First-principles data

Mn at a (11-21)[1-100] STGB in hcp Ru, on Ru sites, solute coverage 4.77 atoms/nm²
functional: PBEsol + Landauer transport
remark: the same calculation in r2SCAN missed its lab check on pure metals' clean boundaries; the functionals differ widely on the added resistance; what a magnetic solute adds depends strongly on the functional; may not be converged
increase in resistance-area product over the clean boundary: 0.080 fΩ m²
resistance–area product (RA): 0.478 fΩ m²
R̄: 42.8 %
ballistic Landauer conductance per unit area: 0.8952 ×10¹⁵ S/m²

S-on-Al substitutional defect at a CsCl-type NiAl Σ5 (210)[001] symmetric tilt CSL boundary, solute coverage 5.45 atoms/nm²
functional: LAK + Landauer transport
remark: the same calculation in r2SCAN missed its lab check on pure metals' clean boundaries; may not be converged
increase in resistance-area product over the clean boundary: 0.176 fΩ m²
resistance–area product (RA): 1.03 fΩ m²
R̄: 51.0 %
ballistic Landauer conductance per unit area: 0.4968 ×10¹⁵ S/m²